Calculated properties

We ran HSE06 hybrid DFT on the lithium–silicon complex (Li_{Ga}–Si_{Ga}) in GaN (charge +1, spin 1, about C1 symmetry, nucleus: Ga with 4 N at 1.93 to 1.95 Å, 1.95 Å from the atom with the most spin) and found that its quadrupole coupling eQVzz/h of ⁶⁹Ga is 13.5 MHz, its field-gradient asymmetry η is 0.34, its net spin on the atom (in its Voronoi cell) is -0.005 electrons, its net s spin on the atom (in its PAW sphere) is -0.006 electrons, its net p spin on the atom (in its PAW sphere) is -0.009 electrons and its net d spin on the atom (in its PAW sphere) is 0.009 electrons.
When the lithium–zirconium complex (Li_{Ga}–Zr_{Ga}) in beta-Ga2O3 (C2/m) (charge 0, spin 1/2, on the Ga site with 4 O at a mean 1.84 Å and the Ga site with 6 O at a mean 2.00 Å, about C1 symmetry, nucleus: Ga with 6 O at 1.92 to 2.07 Å, 2.0 Å from the atom with the most spin) is calculated with DD-PBE0 on HSE06 geometries (remark: the sign means little, as η is near 1), the quadrupole coupling eQVzz/h of ⁶⁹Ga is 9.09 MHz.